Calculations on an O atom (neighbours Ga at 1.88 Å (which has 4 O), Ga at 1.89 Å (3 O), Ga at 1.92 Å (4 O); 3.01 Å from the defect) at an O vacancy (charge 0; the missing O was bonded to 1 In and 2 Ga; nearest metals Ga at 1.7 Å, In at 1.9 Å, Ga at 2.4 Å, In at 3.3 Å and Ga at 3.4 Å) in amorphous InGaZnO4 quenched at 3 K/ps with HSE06 on r²SCAN geometries (remark: such values missed their lab check; a learned potential made the glass) yield a quadrupole coupling C_Q of ¹⁷O of 5.41 MHz and a field-gradient asymmetry η of 0.58.

Calculations on an O atom (bonded to 1 In and 2 Ga at 1.88 to 2.05 Å) in amorphous In-Ga-Zn oxide (In:Ga:Zn = 3:1:1) (defect-free, quenched sample 1) with LAK on r²SCAN geometries (remark: such values missed their lab check; a learned potential made the glass) yield a quadrupole coupling C_Q of ¹⁷O of 3.05 MHz.

With HSE06 on r²SCAN geometries, we obtain for an O atom (bonded to 1 In, 1 Ga and 1 Zn; 3.24 Å from the defect) at an O vacancy (charge 0; the missing O was bonded to 2 Ga and 1 Zn; nearest metals Ga at 1.4 Å, Ga at 1.7 Å, Zn at 2.0 Å, Zn at 3.0 Å and In at 3.2 Å) in amorphous 2:1:2 indium-gallium-zinc oxide (remark: such values missed their lab check; a learned potential made the glass) a quadrupole coupling C_Q of ¹⁷O of -3.77 MHz.

With r2SCAN, we obtain for an O atom (bonded to 1 In and 3 Zn at 1.95 to 2.20 Å) in a-InZnO (In:Zn = 1:1) (defect-free, melt-quenched sample 2) (remark: such values missed their lab check; a learned potential made the glass; the sign means little, as η is near 1) a quadrupole coupling C_Q of ¹⁷O of 1.41 MHz and a field-gradient asymmetry η of 0.99.